DFT results

## orthorhombic CdZn2CuSc3Si2 [Amm2]
WC results
remark: doubtful: it includes the strain energy of another functional's geometry
mixing energy relative to Sc3CuZn3Si2 and Sc3CuCd3Si2 in the P-62m structure: 4.638 meV/atom